Computed values

cyclopentadiene (C5H6) on the mixed Co/Si termination of CoSi₂(110) was studied in RPBE//rev-vdW-DF2 (remark: the same calculation in rev-vdW-DF2 missed its lab check), where its adsorption energy ΔE_ads (exothermic negative) equals -0.40 eV and its energy of formation from CH₄(g) and H₂(g) equals 6.10 eV.

antipolar orthorhombic (Pbca) HfO2 with Si on 12.5% of the cation sites, with the dopants clustered on neighbouring sites (stress-free, Hf28Si4O64 cell) was studied in r2SCAN (remark: not checked against measurements; the monoclinic phase is strongly distorted), where its energy relative to the monoclinic phase equals 109.6 meV per formula unit.

gaseous WF3Cl2⁻ (triplet, anion of: dichlorotrifluorotungsten) was studied in B2GP-PLYP-D3(BJ)//ωB97X-D3(BJ) (remark: the singlet is spin-contaminated, so the true gap is probably about twice this), where its ΔE_elec(singlet − triplet) equals 0.38 eV.

Within ωB97M-V//ωB97X-D3(BJ), the gas-phase dissociation CF3CH2OCF2CHF2⁺ → CHF2CF2OCHCF3 + H⁺ (parent molecule: 1,1,2,2-tetrafluoroethyl 2,2,2-trifluoroethyl ether) (remark: not checked against measurements) is found to have a dissociation energy D_0 of 6.62 eV.

A C atom (in C2H5O; bonded to 3 H and C) of reacted Si(OEt)4 (split into C6H15O3Si (on Mo and O) and C2H5O (on Mo)) on p(2×1)-O/Mo(110) (0.5 ML, threefold hollow) (coverage 0.89 per nm²) was studied in r2SCAN on r2SCAN+rVV10 geometries (remark: other products may be lower), where its ground-state q_Bader(C) equals 0.00 e, its final-state partial charge on C from Bader analysis, including the charge of the core hole equals -1.16 e and its extra electrons in the adsorbate's Bader volumes with the core hole relative to the ground state (overestimate of charge transfer) equals 0.34.

The reaction O-H* + SiMe3(NMe2) → O-SiMe3* + HNMe2 (first ligand exchange) on 4H-SiC(0001), with one OH on each top Si atom (0.98 nm² cell) was studied in ωB97M-V//r2SCAN+rVV10 (remark: not checked against measurements; on the hexagonally stacked one of this polytype's two terraces), where its adsorption energy of the reactant before it reacts (negative values mean binding) equals -0.65 eV, its reaction energy from separated reactants to separated products equals -0.51 eV, its energy of reaction from isolated reactants to adsorbed products, before any product desorbs equals -1.12 eV and its energy of desorption of the gaseous product equals 0.61 eV.

the aqueous cleavage of the Si-O bond of Si(CH3)2-O in the ring Si(CH3)2O(SiH2O)2 (a cluster model of a low-k organosilicate) by F⁻ (3 further explicit waters, etchant at 1 mol/L, associative path) was studied in PBE0-D3(BJ)/SMD//B3LYP-D4 (remark: this method missed its lab check; the change with temperature is unreliable), where its decadic logarithm of the Eyring–Polanyi rate per bond in s⁻¹ at 80 °C with etchant at 1 mol dm⁻³ equals 0.7.

The etch step (*Ge)2(*SiH)Ge(OH) + H2O(g) + H2O(g) → (*Ge)2Ge(OH)2 + *SiH2 + H2O(g) (H2O breaking the Ge-Si dimer bond, with a second H2O as the proton's relay) on Si₀.₅Ge₀.₅(100)(2×1) with one H per dimer atom (1.22 nm² cell) was studied in r2SCAN+rVV10 (remark: this method missed its lab check on barriers; a higher saddle may lie on the way; a lower path may exist; one random arrangement of the alloy; the saddle covers only part of the step), where its intrinsic activation energy (relative to the adsorbed reactant) equals 1.42 eV, its transition-state energy relative to the separated reactants equals 0.51 eV and its reverse barrier from the adsorbed products equals 1.18 eV.

Hf(NEtMe)4 adsorbed on bare α-quartz SiO2(0001), closed by siloxane bridges (coverage 0.70 per nm², intact) was studied in r2SCAN+rVV10, where its shortest non-bonded adsorbate H to surface O distance equals 2.60 Å, its largest adsorption-induced change in Hf-N bond length equals -0.019 Å and its largest adsorption-induced change in C-H bond length equals 0.011 Å.

Within rev-vdW-DF2//r2SCAN+rVV10, fluorinated MgO(111), with 13.1 bridging F per nm², after replacing 3.3 O per nm² by 2 F each (0.92 nm² cell) (remark: a rebuilt layer, which a real surface needn't reach) is found to have a change in vacuum level on surface modification, aligned to the potential in the slab interior of -0.14 eV.

a freestanding (001)-oriented nonpolar Pbcn HfO₂ thin film with a thickness of 6 cation layers (indexed on a 4.9 × 5.7 × 5.2 Å cell, with 2 H2O taken up on each face per 28 Å² cell) was studied in LDA on r2SCAN+rVV10 geometries (remark: the same calculation in r2SCAN+rVV10 missed its lab check), where its γ_surf (mean of both faces, relative to the crystal and free H2O at 0 K) equals -0.61 J/m² and its average adsorption energy E_ads per H₂O molecule, referenced to the clean slab (negative if favourable) equals -2.165 eV.

the reaction Rh(EtCp)(CO)2(g) + 41/2 O3(g) → Rh(s) + 9 CO2(g) + 41/2 O2(g) + 9/2 H2O(g) was studied in RPBE//rev-vdW-DF2 (remark: this method missed its lab check, putting depositions too far uphill), where its reaction energy (electronic) equals -72.64 eV, its thermodynamic driving force as ΔG of reaction at 200 °C, each gas at 1 bar equals -80.68 eV, its thermodynamic driving force as ΔG of reaction at 300 °C, each gas at 1 bar equals -82.43 eV and its thermodynamic driving force as ΔG of reaction at 400 °C, each gas at 1 bar equals -84.14 eV.